Within LAK, Ti on Al's site in a stack of amorphous Al₂O₃ between Mo(110) electrodes (at interface 1, 2.6 Å from the electrode's outer plane, bonded to 4 O, 8.9×10¹³ per cm²) (remark: one site in one model; not checked against measurements) is found to have a formation energy at the electrode's Fermi level (against hcp Ti and fcc Al) of 0.49 eV.